DFT results

amorphous GeSe2 network, one HF molecule, at one cell's bottleneck, centred 2.07 Å from the nearest atom of the undisturbed glass, closest contact H to Se 2.05 Å, at the transition state by r2SCAN+rVV10 (remark: a learned potential made the glass; a lower path may be missing) => guest harm. vib. freq. (highest, glass fixed) 3290 cm-1, 2nd highest harmonic vibrational wavenumber of the guest in the rigid glass 540 cm-1, rigid-host harmonic frequency ω of guest mode 3 (in descending order of frequency) 510 cm-1, harmonic wavenumber ν̃ of the 4th highest guest mode in a rigid glass matrix 280 cm-1, harmonic wavenumber ν̃ of the 5th highest guest mode in a rigid glass matrix 70 cm-1
amorphous As2Se3 network, one H2O molecule, at one cell's bottleneck, centred 2.18 Å from the nearest atom of the undisturbed glass, closest contact H to Se 2.22 Å, at the transition state by r2SCAN+rVV10 (remark: a learned potential made the glass; a lower path may be missing) => guest harm. vib. freq. (highest, glass fixed) 3610 cm-1, 2nd highest harmonic vibrational wavenumber of the guest in the rigid glass 3400 cm-1, rigid-host harmonic frequency ω of guest mode 3 (in descending order of frequency) 1560 cm-1, harmonic wavenumber ν̃ of the 4th highest guest mode in a rigid glass matrix 640 cm-1, harmonic wavenumber ν̃ of the 5th highest guest mode in a rigid glass matrix 520 cm-1, harmonic wavenumber ν̃ of the 6th highest guest mode in a rigid glass matrix 350 cm-1
Si22C22O33H66 supercell representing low-k OSG (SiCOH) with one terminal methyl per Si, one NO molecule, at one cell's bottleneck, centred 1.61 Å from the nearest atom of the undisturbed glass, closest contact O to H 2.47 Å, at the transition state by r2SCAN+rVV10 (remark: the glass is a bond-switching model; the search can miss sites where the gas takes an electron or reacts; what the saddle joins is unconfirmed; a lower path may be missing; the top is approximate, as no saddle converged) => guest harm. vib. freq. (highest, glass fixed) 1970 cm-1, 2nd highest harmonic vibrational wavenumber of the guest in the rigid glass 190 cm-1, rigid-host harmonic frequency ω of guest mode 3 (in descending order of frequency) 150 cm-1, harmonic wavenumber ν̃ of the 4th highest guest mode in a rigid glass matrix 110 cm-1, harmonic wavenumber ν̃ of the 5th highest guest mode in a rigid glass matrix 80 cm-1
amorphous Si30B8O72 (borosilicate glass, 4 B : 15 Si), one NH3 molecule, at one cell's bottleneck, in a ring of 7 Si, 1 B and 8 O atoms, centred 1.77 Å from the nearest atom of the undisturbed glass, closest contact H to O 2.14 Å, at the transition state by r2SCAN+rVV10 (remark: the glass is a bond-switching model; a lower path may be missing) => guest harm. vib. freq. (highest, glass fixed) 3620 cm-1, 2nd highest harmonic vibrational wavenumber of the guest in the rigid glass 3580 cm-1, rigid-host harmonic frequency ω of guest mode 3 (in descending order of frequency) 3460 cm-1, harmonic wavenumber ν̃ of the 4th highest guest mode in a rigid glass matrix 1670 cm-1, harmonic wavenumber ν̃ of the 5th highest guest mode in a rigid glass matrix 1650 cm-1, harmonic wavenumber ν̃ of the 6th highest guest mode in a rigid glass matrix 1110 cm-1
amorphous GeS2 network, one triplet O2 molecule, at one cell's bottleneck, centred 2.62 Å from the nearest atom of the undisturbed glass, closest contact O to S 2.84 Å, at the transition state by r2SCAN+rVV10 (remark: a learned potential made the glass; the search can miss sites where the gas takes an electron or reacts; the top is approximate, as no saddle converged) => guest harm. vib. freq. (highest, glass fixed) 1570 cm-1, 2nd highest harmonic vibrational wavenumber of the guest in the rigid glass 160 cm-1, rigid-host harmonic frequency ω of guest mode 3 (in descending order of frequency) 150 cm-1, harmonic wavenumber ν̃ of the 4th highest guest mode in a rigid glass matrix 130 cm-1, harmonic wavenumber ν̃ of the 5th highest guest mode in a rigid glass matrix 110 cm-1
amorphous CaMgSi2O6 network, one Ar atom, at one cell's lowest site, centred 1.71 Å from the nearest atom of the undisturbed glass, closest contact Ar to O 2.68 Å, at rest by r2SCAN+rVV10 (remark: a learned potential made the glass; bonds of the glass change) => guest harm. vib. freq. (highest, glass fixed) 230 cm-1, 2nd highest harmonic vibrational wavenumber of the guest in the rigid glass 130 cm-1, rigid-host harmonic frequency ω of guest mode 3 (in descending order of frequency) 90 cm-1